crystal & symmetry & case & method & remark & calculated E_gap [eV] & experiment \\
\hline
PdTiGe & P-62m, #189 & +2.4% uniaxial strain along [0001] & optB88-vdW & - & 0.0 & - \\
Mg2Sc2Co & I4/mmm & at 4 GPa & LAK & - & 0.0 & - \\
Cu4I3Cl & P-43m, #215 & -1.5% biaxial strain in the (001) plane, other dimensions held & B3PW91 & doubtful: differences from other cells or methods may come from unequal k-meshes, smearings or other settings & 2.6 & - \\
PdRuHf2P2 & Ama2, #40 & - & r²SCAN & - & 0.9 & - \\
GaCoY3S7 & P63, #173 & no spin & HSE06 & - & 0.0 & - \\
FeMn5 & Amm2, #38 & - & r2SCAN+rVV10 & - & 0.0 & - \\
CuPd2Al & P4/mmm, #123 & - & HSE06 & - & 0.0 & - \\
W2Zr2S5Se3 & P3m1 & - & HSE06 & - & 0.0 & - \\
AuCu3S2 & R32, #155 & +3% uniaxial strain along [0001] & N12-SX & - & 2.0 & - \\
Ag2B2SSe3 & P1, #1 & P1 order with 50% unlike pairs & HSE06 & - & 2.7 & - \\
AlLaS3 & Pm-3m, #221 & - & revM06 & - & 2.0 & - \\
beta-B2O3 & - & - & TPSS & - & 8.9 & B2O3 (phase not stated): band gap = 9.0 eV \\
GaMn2Ta & P4/mmm, #123 & +3.6% biaxial strain in the (001) plane, other dimensions held & PBEsol & - & 0.0 & - \\
HgCd2MgS4 & P3m1, #156 & on the lattice of MgCd2HgSe4 & HSE06 & - & 1.5 & - \\
Al7Cu2Nb2Ta & Cm, #8 & - & r²SCAN & - & 0.0 & - \\
ZnAg3YLa & Cm, #8 & - & PBEsol & - & 0.0 & - \\
RbLiCuAs & P21/m & +2% biaxial strain in the (001) plane & DSH & - & 1.7 & - \\
Si3Ge5 & R3m, #160 & +3% biaxial strain in the (0001) plane, other dimensions held & HSE06 & - & 0.7 & - \\
Ca2Cr2O5 & P4/mmm & - & HSE06 & not the ground state; doubtful & 0.8 & - \\
Pb3Ge7 & I-4m2, #119 & on the lattice of Sn3Ge7 & r2SCAN+rVV10 & - & 0.0 & - \\
ZrAl2SrO6 & R32, #155 & - & HSE06 & - & 5.1 & - \\
V4ZrSe10 & P-3m1, #164 & - & PBEsol+DMFT & - & 0.0 & - \\
Ga2Al2Sc3N7 & R3m, #160 & - & r²SCAN & - & 1.6 & - \\
PbSnCd3Se5 & R3m, #160 & - & HSE06 & - & 0.4 & - \\